the Σ3 (112)[1-10] symmetric tilt grain boundary in bcc W, pulled along its normal at 0 K with the lateral lattice held, 20-site bicrystal 2.7 Å across at its narrowest with boundaries 13 Å apart, 450 eV cutoff, strain counted from the clean bicrystal's length by DFT-r2SCAN -> length of the W–W bond that lengthens most under the load, at the highest stress 3.46 Å, largest pore radius at the highest stress, measured to nuclear positions 2.2 Å, largest lateral relative displacement of neighbouring atom pairs at maximum stress 0.1 Å